Simulation summary

Compound	System	Functional	Remark	Energy of the segregated solute minus that at its most stable site in bulk Ru [eV]
Nb migration along the hcp Ru (11-21)[1-100] symmetric tilt GB	-	r²SCAN	this method missed its lab check	-0.36
F diffusion along the coincidence interface of Ru(0001) with Si-terminated 3C-SiC(111)	coincidence-site match of 4:3 surface cells, θ = 30°, SiC strain 1.4%, 1.4%	RPBE	the same calculation in r2SCAN missed its lab check; an idealized interface; not relaxed in its magnetic state	-2.90
phosphorus interfacial diffusion at the coincidence-lattice interface of Ru(0001) against Ti-terminated TiN(111)	coincidence-site match of 16:13 surface cells, θ = 13.9°, TiN strain 0.3%, 0.3%	RPBE	the same calculation in r2SCAN missed its lab check; an idealized interface	-1.30